Calculated properties

Compound, Symmetry, System, Functional, Remark, Result
atomic H adsorbed on Co/Si-terminated CoSi(100) precovered with 2.6 acac per nm², -, "1.56 nm² cell, acac: acetylacetonate", rev-vdW-DF2, -, shortest bond from adsorbate H to surface Co 1.62 Å
a single Ni adatom on Cu(111) under 3% of biaxial compression, -, -, transition-state theory on RPBE with r²SCAN+rVV10's prefactor, "not checked against measurements; functionals disagree on its spin; only a scale, as the barrier is under 3 kT", rate per path of hopping in the easiest direction (25 °C) 7.7e+11 s⁻¹; rate per path of hopping in the easiest direction (100 °C) 9.4e+11 s⁻¹; rate per path of hopping in the easiest direction (250 °C) 1.2e+12 s⁻¹; rate per path of hopping in the easiest direction (400 °C) 1.3e+12 s⁻¹
wurtzite AlN, P63mc, "Mg on Al's site next to Y on Al's site, charge +1, spin 1, about C1 symmetry, nucleus: N with 2 Al at 1.88 to 1.91 Å, 1 Mg at 2.10 Å and 1 Y at 2.19 Å, with the most spin", HSE06, -, principal ¹⁴N hyperfine value (smallest in size) -2.32 MHz; principal ¹⁴N hyperfine value (middle in size) -4.63 MHz; principal ¹⁴N hyperfine value (largest in size) 45.9 MHz; core-polarization part of the isotropic ¹⁴N hyperfine coupling -17.5 MHz
amorphous gallium-zinc oxide (1:1 Ga:Zn), -, "Ga atom (neighbours O at 1.78, 1.84 and 1.90 Å; nearest metal Zn at 2.68 Å; 1.56 Å from the defect) with the most spin in its sphere at an O vacancy (charge +1; the missing O was bonded to 2 Ga and 1 Zn; nearest metals Ga at 1.6 Å, Ga at 2.0 Å, Zn at 2.4 Å, Zn at 3.1 Å and Zn at 3.2 Å)", LAK on r²SCAN geometries, a learned potential made the glass; this form is never the stable one in HSE06, net s spin on the atom (in its PAW sphere) 0.091 electrons; net p spin on the atom (in its PAW sphere) 0.113 electrons; net d spin on the atom (in its PAW sphere) 0.009 electrons
subsurface interstitial F under the stepped Rh(211) surface, -, "the most weakly bound atom of an adsorbed layer of 5.6 F atoms/nm² (4 per cell), with the others left on the surface, most stable site up to 2.15 Å deep", r²SCAN+rVV10 on rescaled rev-vdW-DF2 geometries, "the same calculation in rev-vdW-DF2 missed its lab check on pure metals; the slab may have a lower magnetic state; metastable, as a structure with a displaced host atom lies lower", energy relative to F on the surface 4.34 eV
the reaction SiH2I2* → SiH2I* + I* on Si-terminated C54-TiSi2(111) precovered with 10.3 Cl per nm², -, 1.36 nm² cell, r²SCAN+rVV10//rev-vdW-DF2, "the same calculation in rev-vdW-DF2 missed its lab check on clean surfaces' barriers; the layer has a lower arrangement that the search missed; the barrier may be too high, as the path starts above the reactants' lowest state; the surface itself rearranges; counts from the reactant's rearranged layer; the top may be too high, as its layer is in a higher form than the reactant's; may include a further rebuilding of the surface; the clean surface was searched harder than the layer; no saddle was found on the path; it binds differently on the clean surface", "energy of the proposed path's top less that on the clean surface, both relative to the gas 2.14 eV"
MoCl5 on Si(110) terminated by one H atom per surface Si atom, -, molecularly adsorbed at 0.80 per nm², rev-vdW-DF2//r²SCAN+rVV10, "not checked against measurements; the gap nearly closes, so it's sensitive to the cell and method", adsorption energy (negative if bound) -0.53 eV
gaseous RuOBr4, -, name: tetrabromooxoruthenium, binary-encounter-Bethe (BEB) theory on G0W0 levels//ωB97X-D3(BJ), not checked against measurements, total electron-impact ionization cross section at 70 eV 23.5 Å²; total electron-impact ionization cross section at 100 eV 22.3 Å²; total electron-impact ionization cross section at 200 eV 17.2 Å²; total electron-impact ionization cross section at 500 eV 9.88 Å²; total electron-impact ionization cross section at 1000 eV 5.94 Å²
amorphous gallium-zinc oxide (1:2 Ga:Zn), -, "O atom (bonded to 3 Zn at 1.84 to 1.87 Å), sample 3, generated by quenching, no defect introduced", HSE06 on r²SCAN geometries, such values missed their lab check; a learned potential made the glass, quadrupole coupling C_Q of ¹⁷O 5.07 MHz
cubic diamond (C), -, "B_C-S_C associate, charge +1, atom: S with 3 C at 1.70 Å and 1 B at 1.72 Å, part of the defect", r²SCAN ΔSCF, "such values missed their lab check, which had only other elements; one k-point can split like atoms by about 0.3 eV", core-level S 2p binding-energy shift (relative to S on C's site at charge +2) -1.82 eV; initial-state part of the S 2p shift (relative to S on C's site at charge +2) -1.95 eV; final-state (screening) part of the S 2p shift (relative to S on C's site at charge +2) 0.13 eV
ZrSi2, Cmcm, "C49 structure, axes c < a < b, in shear on (010) along [100], other stresses relaxed", r2SCAN, -, shear modulus (at small strain) 116 GPa
surface reaction SiH4* → SiH3* + H* on silicon-terminated CoSi2(111) precovered with 3.4 acac/nm², -, "1.49 nm² cell, acac: acetylacetonate", harmonic transition-state theory on RPBE//rev-vdW-DF2, "the layer has a lower arrangement that the search missed; the surface itself rearranges; counts from the reactant's rearranged layer; the top may be too high, as its layer is in a higher form than the reactant's", "log10 of the reaction probability per collision from the gas (300 °C, if the layer doesn't block it) -21.0"
monoclinic HfO2, P21/c, "Ca on Hf's site next to Ta on Hf's site, charge -2, spin 1/2, about C1 symmetry, nucleus: Ca with 7 O at 2.21 to 2.42 Å, part of the defect, 3.28 Å from the atom with the most spin", HSE06, the isotropic part lacks core polarization, isotropic ⁴³Ca hyperfine coupling a -0.37 MHz; axial ⁴³Ca hyperfine coupling b (A∥ = a + 2b) -0.14 MHz
TaC, "Fm-3m, no. 225", -, RPBE on rescaled r²SCAN geometries, not checked against measurements, bulk ballistic conductance per area at 300 K (along [001]) 0.929 ×10¹⁵ S/m²
a single Mg adatom at a B step (with a triangular microfacet) of Al(111), -, -, transition-state theory on RPBE with r²SCAN+rVV10's prefactor, "the same calculation in r2SCAN+rVV10 missed its lab check on barriers; only a scale, as the barrier is under 3 kT", rate per path of hopping on the terrace (25 °C) 3e+11 s⁻¹; rate per path of hopping on the terrace (100 °C) 4.7e+11 s⁻¹; rate per path of hopping on the terrace (250 °C) 7.7e+11 s⁻¹; rate per path of hopping on the terrace (400 °C) 1e+12 s⁻¹
BN, "P63/mmc, no. 194", "(10-10) cleavage, layered hexagonal phase, interplanar spacing of 1.44 Å at the cut, mixed B/N termination on both faces", optB88-vdW on rescaled r²SCAN+rVV10 geometries, "not checked against measurements; the clean faces are a reconstruction, which may need heat to form; may depend on the slab's thickness; the slab may have begun to change phase, so it may depend on the thickness", "relaxed work of separation (both faces together, in the 1×1 cell) 4.04 J/m²"
amorphous Ru50Ta50 with one Ru atom replaced by W, -, arithmetic mean over sites, RPBE on r²SCAN geometries, not checked against measurements; a learned potential made the glass; only 1 site gave a value; sites were chosen for an easy hop of the host's atom, binding energy to a neighbouring Ru vacancy (positive if they attract) -0.14 eV
non-crystalline GeS2, -, "reaction Ge-S + HBr → Ge-Br + H-S of one molecule with one Ge-S bond, one site picked for a low TS, d(Ge–S) = 2.35 Å, CN(attacked Ge) = 2 S, CN(leaving S) = 2 Ge, θ(Ge–S–Ge) = 83°, pre-reactive complex", r²SCAN+rVV10, a learned potential made the glass, distance from the attacked Ge to the leaving S 2.36 Å; distance from the attacked Ge to the molecule's Br 2.80 Å; distance from the molecule's Br to the transferred H 1.49 Å; distance from the leaving S to the transferred H 3.06 Å
Pd segregant at the Ti-terminated Ir(111)/TiN(111) coincidence interface, -, "area per solute 1.02 nm², supercell with 16:13 surface cells, rotation angle 13.9°, in-plane strains in TiN of 0.8% and 0.8%", r2SCAN, "not checked against measurements; an idealized interface, with no sites tried inside the TiN; the conductor would break within itself first", free-surface segregation energy from a substitutional site in bulk Ir (negative if bound) (solute on the TiN fracture surface) -1.13 eV
"hydroxylated α-cristobalite SiO2(101) (single silanols, 4.9 OH/nm²)", -, "reaction Si-O-H* + SiCl4 → Si-O-SiCl3* + HCl (next cycle's ligand exchange; following O-H* + SiCl4 → O-SiCl3* + HCl and then O-SiCl3* + H2O → O-SiCl2(OH)* + HCl and then O-SiCl2(OH)* + H2O → O-SiCl(OH)2* + HCl and then O-SiCl(OH)2* + H2O → O-Si(OH)3* + HCl; the grafted Si is bonded to one O of the surface), calculated in a cell of 1.63 square nanometers", transition-state theory on HSE06-D3(BJ)//r²SCAN+rVV10 with a ωB97M-V cluster correction, r2SCAN+rVV10 missed its lab check on barriers; a higher saddle may lie on the way, "log10 of the rate constant of crossing the barrier in s⁻¹ (from the adsorbed state, 300 °C) 4.1; log10 of the rate constant of crossing the barrier in s⁻¹ (from the adsorbed state, 400 °C) 5.2"
non-crystalline MgAl2O4, -, "one N2 molecule, at the minimum-energy site of one simulation cell, centre 2.28 Å from the closest atom of the guest-free glass, closest contact N···Mg = 2.10 Å", r²SCAN+rVV10, not checked against measurements; a learned potential made the glass; bonds of the glass change, "solution energy (from the free gas, negative if bound) 0.65 eV; zero-point correction to the solution energy 0.07 eV"
non-crystalline InGaZnO4 carrying 6.9 OH per nm² of surface, -, "surface O atom (bonded to Zn and Ga, and to Ti of the adsorbate; 0.5 Å below the adsorbate-free surface's top heavy atom) beside the adsorbed product of the step O-Ti(NMe2)3* + H2O → O-Ti(NMe2)2(OH)* + HNMe2 (earlier: Ti(NMe2)4 binds at O-H and loses NMe2 as HNMe2), adsorbed at a surface density of 0.86 × 10¹⁴ per cm²", r²SCAN ΔSCF on r²SCAN+rVV10 geometries, "its lab check passed, but had no case like this; one small patch, and a learned potential made the glass; the surface is metastable, as it has a lower form; the product may have lower forms", "core-level O 1s binding energy (from the vacuum level of the adsorbate-free surface, calibrated to one measured line) 534.61 eV; core-level O 1s binding-energy shift (relative to the substrate's own line) 0.07 eV; initial-state part of the O 1s shift (relative to the substrate's own line) -0.11 eV; final-state (screening) part of the O 1s shift (relative to the substrate's own line) 0.18 eV"
amorphous indium-zinc oxide (1:5 In:Zn), -, "O atom (bonded to 4 Zn; 2.81 Å from the defect) at interstitial H (charge -1; as a hydroxyl; nearest metals Zn at 2.3 Å, Zn at 2.3 Å, Zn at 2.5 Å, Zn at 2.5 Å and In at 2.6 Å)", LAK on r²SCAN geometries, "such values missed their lab check; a learned potential made the glass; it may ionize in a larger cell; metals trap two of the electrons, and in HSE06 such forms are almost never as stable as charge +1", quadrupole coupling C_Q of ¹⁷O -0.81 MHz
gas-phase SiH3OCH3···AlH3 adduct formed prior to ligand exchange to SiH4 and AlH2(CH3O), -, S = 0, ωB97M-V//ωB97X-D3(BJ), not checked against measurements, enthalpy at 298 K relative to the separated reactants -87.9 kJ/mol